Computed values

a-InGaZnO4, O atom (bonded to 3 In and 1 Zn at 2.05 to 2.21 Å), defect-free, quenched sample 5 by HSE06 on r2SCAN geometries (remark: such values missed their lab check; a learned potential made the glass) → quadrupole coupling C_Q of ¹⁷O 1.95 MHz
Si, F_i–Ga_Si center, charge 0, C1 symmetry by r²SCAN → bond length F-Si (at the defect, 64-site cell, one k-point) 1.659 Å, net spin moment 0 μB
two-atom system of uncharged In and Ba in free space, lowest electronic state found, classical scattering by the repulsive part of the potential, In striking Ba at rest, by laboratory energy by scalar-relativistic r2SCAN (remark: not checked against measurements) → nuclear stopping cross section (at 184 eV) 539 eV Å², nuclear stopping cross section (at 551 eV) 1010 eV Å², nuclear stopping cross section (at 1836 eV) 1910 eV Å², nuclear stopping cross section (at 5508 eV) 3070 eV Å²
Si2N2O [Cmc21, #36], V_N–B_Si center, charge -1, spin 1/2, about C1 symmetry, nucleus: N with 3 Si at 1.71 to 1.83 Å, 3.2 Å from the atom with the most spin by PBEsol on HSE06 geometries (remark: this charge is never the stable one) → isotropic ¹⁴N hyperfine coupling a 26.5 MHz, axial ¹⁴N hyperfine coupling b (A∥ = a + 2b) 1.52 MHz, quadrupole coupling eQVzz/h of ¹⁴N -2.19 MHz, net spin on the atom (in its Voronoi cell) 0.043 electrons
ZrP [Fm-3m, #225], r2SCAN structure by r2SCAN + Boltzmann transport with a constant mean free path (remark: this method missed its lab check) → ordinary weak-field Hall coefficient at 295 K (negative if electron-like) -1.85 ×10⁻¹⁰ m³/C
two-atom system of uncharged Ti and Sr in free space, lowest electronic state found, relative to the separate atoms by scalar-relativistic ωB97M-V (remark: not checked against measurements) → interaction energy (2 Å apart) 3.205 eV, interaction energy (2.2 Å apart) 1.869 eV, interaction energy (2.4 Å apart) 1.227 eV, interaction energy (2.6 Å apart) 0.951 eV
clean W(110) surface, reaction IMe → C5H7N2* + H* (by C-H scission; IMe = 1,3-dimethylimidazol-2-ylidene), 1.13 nm² cell, gas at 10 Pa by transition-state theory on optB88-vdW//r2SCAN+rVV10 (remark: r2SCAN+rVV10 missed its lab check on sticking probabilities) → Arrhenius activation energy of the reaction from the adsorbed state (250 °C) 0.93 eV, log10 of the rate constant of the reaction from the adsorbed state in s⁻¹ (250 °C) 3.6, log10 of the reverse rate constant in s⁻¹ (250 °C) 1.2, log10 of the reaction probability per collision (250 °C) 0.0
WC [P-6m2], Mg migration by the vacancy mechanism, on W's site, paired with a vacancy of W by optB86b-vdW on r2SCAN geometries (remark: not checked against measurements; activation energies built on it missed their lab check) → migration barrier (within the (001) plane) 3.37 eV, upper bound on the migration barrier (in all three dimensions) 4.01 eV, top of the highest hop in which the guest moves (above the lowest guest-vacancy pair) 1.18 eV